{"compound": "Fe5Co", "space_group": "Cmmm", "system": "on the lattice of Fe5Ir", "method": "r²SCAN", "DOS within ~0.2 eV of EF [states/eV per atom]": 0.655, "spin polarisation of the electronic states near the Fermi level [%]": -58.13, "largest local spin magnetic moment μ_spin [μB]": 2.911}
{"compound": "Y2NiZn", "space_group": "Amm2", "method": "r²SCAN+rVV10", "DOS within ~0.2 eV of EF [states/eV per atom]": 0.825, "average band velocity magnitude at EF [10⁵ m/s]": 2.932}